r²SCAN+U predicts that MnCr2NbO8 in Cmmm has a shortest Mn–O bond length of 1.91 Å, a shortest Cr–O bond length of 1.92 Å and a shortest Nb–O bond length of 1.97 Å.
r²SCAN+U gives mullite-type Bi2Fe4O9 an electron effective mass along [010] of 35 m_e.
DFT (r2SCAN) gives Ba2Cu3Al5 in Ibam a volume per atom of 22 Å3/atom.
r²SCAN+U+rVV10 gives MoCl4 in P-31m a hull distance of 5 meV atom⁻¹ and a mass per unit volume of 3.14 g/cm3. Experiment gives MoCl4 (phase not stated) a density of 3.192 g/cm³.
r²SCAN+rVV10 gives K2BePo2 in Ibam an average Bader volume of K of 23.7 Å³, an average Bader volume of Be of 4.2 Å³ and an average Bader volume of Po of 61.2 Å³.
r²SCAN+rVV10 predicts that C6H20CuN10 in P-1 has a n(Cu 3d) per atom summed over filled states of 9.3, a band center ε_3d − E_VBM of occupied Cu states of -2.36 eV, a n(C 2p) per atom summed over filled states of 2.9, a band center ε_2p − E_VBM of occupied C states of -5.86 eV, a n(N 2p) per atom summed over filled states of 3.5 and a band center ε_2p − E_VBM of occupied N states of -5.32 eV.
DFT (r2SCAN) predicts that calcium palladium arsenide (CaPdAs) in P63/mmc has a computed bandgap of 0.0 eV.
r²SCAN shifted to the HSE06 gap gives yttrium indium neptunium oxide (Y2InNpO8) in Cmmm a direct absorption onset at α = 1 μm⁻¹ of 2.93 eV, a computed energy difference ΔE (absorption onset minus band gap) of 0.13 eV, a direct absorption onset at α = 10 μm⁻¹ of 3.84 eV, a direct contribution to the absorption coefficient at 589 nm of 0.00 per μm and an ideal solar cell efficiency for a 0.5 μm thick absorber with direct absorption only of 4.5 %.
r²SCAN+rVV10 gives barium yttrium manganese telluride (Ba2YMnTe5) in Cmc21 a Vzz(Y) of -1.65 ×10²¹ V/m², an EFG asymmetry parameter η at the Y site of 0.94, a Vzz(Mn) of 0.73 ×10²¹ V/m², an EFG asymmetry parameter η at the Mn site of 0.63, a magnitude of the Mn quadrupole coupling constant of 5.85 MHz and a highest ν_NQR(Mn) of 1.65 MHz.
DFT (r2SCAN) predicts that NbAs in Pnma has a reflectance at 450 nm of 46 %, a reflectance at 550 nm of 48 %, a reflectance at 633 nm of 49 % and a reflectance at 650 nm of 50 %.
DFT (r2SCAN) gives cadmium uranium technetium oxide (Cd2UTcO8) in Cmmm a hole effective mass along the c axis of 1.1 m_e, a hole effective mass along the b axis of 3.0 m_e and a hole mass along the a-axis of 4.2 m_e.
r²SCAN+U shifted to the HSE06 gap gives Mn2O(PO4) in C2/c a computed energy difference ΔE (absorption onset minus band gap) of 0.11 eV, a direct absorption onset at α = 10 μm⁻¹ of 2.17 eV and an ideal solar cell efficiency for a 0.5 μm thick absorber with direct absorption only of 18.8 %.
r²SCAN+rVV10 predicts that BaSrMnTe3 in Pnma has a magnitude of the Sr quadrupole coupling constant of 16.8 MHz, a highest ν_NQR(Sr) of 2.65 MHz, a Vzz(Mn) of -1.21 ×10²¹ V/m², an EFG asymmetry parameter η at the Mn site of 0.47, a magnitude of the Mn quadrupole coupling constant of 9.66 MHz and a highest ν_NQR(Mn) of 2.78 MHz.
DFT (r2SCAN) predicts that manganese platinum antimonide (Mn2PtSb6) in P-31m has a n(Mn 3d) per atom summed over filled states of 5.6, an EF-referenced center of mass of the occupied Mn 3d partial DOS of -3.06 eV, a n(Pt 5d) per atom summed over filled states of 9.0, an EF-referenced center of mass of the occupied Pt 5d partial DOS of -3.92 eV, a n(Sb 5s) per atom summed over filled states of 1.8 and an EF-referenced center of mass of the occupied Sb 5s partial DOS of -9.41 eV.
DFT (r2SCAN) predicts that AgInSn3 in C2/m has an unscreened plasma frequency of 5.94 eV, an rms band velocity at the Fermi level of 9.11 ×10⁵ m/s, a ρλ of 13.4 ×10⁻¹⁶ Ω m², a lowest Drude plasma frequency of 5.51 eV, a largest principal value of ωp of 6.58 eV and a ρλ product along the best axis of 11.5 ×10⁻¹⁶ Ω m².
r²SCAN+U gives CaCuGeO4·H2O in P21/c a net magnetic moment μ of 0.0 Bohr magnetons per atom.
DFT (r2SCAN) predicts that the Mg-Pd compound Mg5Pd in Cmmm has an optical dielectric constant (real part, 633 nm) of -23 and an imaginary part of the dielectric function at 633 nm of 29.
DFT (r2SCAN) predicts that manganese scandium selenide (MnScSe3) in R-3 has an average Bader volume of Mn of 11.4 Å³, an average Bader volume of Sc of 10.8 Å³ and an average Bader volume of Se of 30.3 Å³.
r²SCAN+U+rVV10 gives Ni(H3PO4)2(H2PO4)2 in P-1 an average spin moment ms per Ni site including the moments it induces of 2 μB.
r²SCAN+rVV10 predicts that rubidium gold bromide (Rb3AuBr6) in Immm has a n(Rb 4p) per atom summed over filled states of 6.0, a band center ε_4p − E_VBM of occupied Rb states of -9.34 eV, a n(Au 5d) per atom summed over filled states of 9.2, a band center ε_5d − E_VBM of occupied Au states of -4.36 eV, a n(Br 4p) per atom summed over filled states of 5.5 and a band center ε_4p − E_VBM of occupied Br states of -1.49 eV.
r²SCAN+rVV10 gives CsInPu2Cl8 in P2/m a net magnetic moment μ of 0.0 Bohr magnetons per atom.
r²SCAN+rVV10 gives strontium phosphide in Ia-3 a n(P 3p) per atom summed over filled states of 5.0 and a band center ε_3p − E_VBM of occupied P states of -0.48 eV.
DFT (r2SCAN) gives ScNiGe2 in R-3m a formation enthalpy of -0.6 eV atom⁻¹.
DFT (r2SCAN) gives TbNiBC in P4/nmm an average Bader volume of Tb of 14.6 Å³, an average Bader volume of Ni of 11.9 Å³, an average Bader volume of B of 6.5 Å³ and an average Bader volume of C of 15.5 Å³.